Computed values

Co3Cu3Sn2 (Pmm2) was studied in GGA-PBEsol, where its volume equals 12.9 Å³/atom.